{"formula": "L12 Pd3Au", "xc": "PBEsol", "highest Gamma-point phonon wavenumber of the calculated cell [cm-1]": 210.8, "mixing enthalpy (reference states: Pd and Au, both in space group Fm-3m) [meV per atom]": -46.23}
{"formula": "cubic boron arsenide", "sg": "F-43m", "case": "(111) in-plane biaxial strain of -1.2%", "xc": "r2SCAN", "m_e* [m₀]": 0.29}